According to r²SCAN, Ga2SnZn2 (space group I4/mmm) has an ε_1 at 633 nm of -44 and an imaginary dielectric function ε_2(633 nm) of 41. According to r²SCAN, Sc4Se3Sn (space group I4/mmm) has an ε_1 at 633 nm of 5.1 and an imaginary dielectric function ε_2(633 nm) of 11. At the r²SCAN level, CoIn2Sc6 (space group P-62m) shows an ε_1 at 633 nm of -0.19 and an imaginary dielectric function ε_2(633 nm) of 16. At the r²SCAN level, AgAl (space group Pmmn) shows an ε_1 at 633 nm of -14 and an imaginary dielectric function ε_2(633 nm) of 32. According to r²SCAN, AtC2Ca2 (space group C2/c) has an ε_1 at 633 nm of 3.3 and an imaginary dielectric function ε_2(633 nm) of 1.4. According to r²SCAN, AuCu4Y (space group F-43m) has an ε_1 at 633 nm of 6.9 and an imaginary dielectric function ε_2(633 nm) of 13. According to r²SCAN, HfInNTi2 (space group P4/mmm) has an ε_1 at 633 nm of 12 and an imaginary dielectric function ε_2(633 nm) of 15. At the r2SCAN+rVV10 level, FrGaP (space group Immm) shows an ε_1 at 633 nm of 6.9 and an imaginary dielectric function ε_2(633 nm) of 2.3. According to r²SCAN, AgAu2Cu (space group P4/mmm) has an ε_1 at 633 nm of -11 and an imaginary dielectric function ε_2(633 nm) of 4.4. At the r²SCAN level, Ni2RhSi2 (space group C2/m) shows an ε_1 at 633 nm of 5.4 and an imaginary dielectric function ε_2(633 nm) of 19. According to r²SCAN, Co2PdSe4 (space group Fd-3m) has an ε_1 at 633 nm of 5.6 and an imaginary dielectric function ε_2(633 nm) of 18. According to r²SCAN, C4RhSc3 (space group C2/m) has an ε_1 at 633 nm of 8.4 and an imaginary dielectric function ε_2(633 nm) of 18. According to r²SCAN, Ga8InRu3Y3 (space group Pm-3m) has an ε_1 at 633 nm of 1.8 and an imaginary dielectric function ε_2(633 nm) of 24. At the r²SCAN level, Ba2Pt2Zn (space group Fdd2) shows an ε_1 at 633 nm of -1.5 and an imaginary dielectric function ε_2(633 nm) of 11. At the r²SCAN level, CaSc2Se4Y (space group P2/m) shows an ε_1 at 633 nm of -1.8 and an imaginary dielectric function ε_2(633 nm) of 2.4. At the r²SCAN level, AsBi2Sc4Se (space group P2/m) shows an ε_1 at 633 nm of 8.8 and an imaginary dielectric function ε_2(633 nm) of 12. According to r²SCAN, AgGa6Sr (space group P4/mmm) has an ε_1 at 633 nm of -4.5 and an imaginary dielectric function ε_2(633 nm) of 21. According to r²SCAN, Ho7Rh3 (space group P63mc) has an ε_1 at 633 nm of -1.7 and an imaginary dielectric function ε_2(633 nm) of 17. According to r2SCAN+rVV10, NbS8W3 (space group Pmm2) has an ε_1 at 633 nm of 13 and an imaginary dielectric function ε_2(633 nm) of 2.9. According to r²SCAN, N2SnY3 (space group P63/mmc) has an ε_1 at 633 nm of -3.4 and an imaginary dielectric function ε_2(633 nm) of 13. At the r²SCAN level, BaIn2Ni (space group Cmcm) shows an ε_1 at 633 nm of -1.2 and an imaginary dielectric function ε_2(633 nm) of 11. According to r²SCAN, La2Pt5Zn5 (space group Pmmm) has an ε_1 at 633 nm of -7.3 and an imaginary dielectric function ε_2(633 nm) of 13. According to r²SCAN, Ni2PdS4 (space group Fd-3m) has an ε_1 at 633 nm of -5.9 and an imaginary dielectric function ε_2(633 nm) of 19. According to r²SCAN, Al3Ge2La3Pd (space group P-62m) has an ε_1 at 633 nm of 5.4 and an imaginary dielectric function ε_2(633 nm) of 27. According to r²SCAN, antiperovskite Fe3NSn has an ε_1 at 633 nm of 1.7 and an imaginary dielectric function ε_2(633 nm) of 19. According to r²SCAN, Ca3Ge5 (space group Cmcm) has an ε_1 at 633 nm of 8.5 and an imaginary dielectric function ε_2(633 nm) of 18. At the r²SCAN level, ordered Ag2Ga2.5Al0.5 (space group P2/m) shows an ε_1 at 633 nm of -26 and an imaginary dielectric function ε_2(633 nm) of 23. At the r²SCAN level, Cr4IrV5 (space group P4/mmm) shows an ε_1 at 633 nm of 15 and an imaginary dielectric function ε_2(633 nm) of 31. At the r²SCAN level, La12MgNi6 (space group Im-3) shows an ε_1 at 633 nm of -6.6 and an imaginary dielectric function ε_2(633 nm) of 17. At the r²SCAN level, Sn3TeZr5 (space group P63/mcm) shows an ε_1 at 633 nm of 0.32 and an imaginary dielectric function ε_2(633 nm) of 18. At the r²SCAN level, Ag2AuMg3 (space group P-3m1) shows an ε_1 at 633 nm of -16 and an imaginary dielectric function ε_2(633 nm) of 21. According to r²SCAN, Er4Rh7Ge6 (space group Im-3m) has an ε_1 at 633 nm of 8.2 and an imaginary dielectric function ε_2(633 nm) of 29.